According to r2SCAN, Li4SmMg4Cd (space group P4/m, No. 83) has a formation energy from the elements of -0.05 eV per atom.
At the r2SCAN+rVV10 level, ATH (space group P1, No. 1) shows a formation energy from the elements of -1.90 eV per atom. When Al(OH)3 (phase not stated) is measured, the formation enthalpy is -1276 kJ/mol, or -1.889 eV/atom (298 K).